Calculated properties

LaEuRu4Si4 (space group P4/mmm, #123)
functional: r2SCAN meta-GGA
interband ε2 (3 eV): 11
interband ε2 (5 eV): 9.6

LaCuH4 (space group P2_1/m, #11)
functional: r2SCAN meta-GGA
interband ε2 (3 eV): 6.4
interband ε2 (5 eV): 3.6

Ti2PdPt9 (space group P4/mmm, #123)
functional: r2SCAN meta-GGA
interband ε2 (0.5 eV): 68
interband ε2 (0.75 eV): 50
interband ε2 (1 eV): 50
interband ε2 (1.25 eV): 56
interband ε2 (1.5 eV): 52
interband ε2 (2 eV): 40

NiInGa (space group F-43m, #216)
functional: r2SCAN meta-GGA
interband ε2 (3 eV): 16
interband ε2 (5 eV): 6.3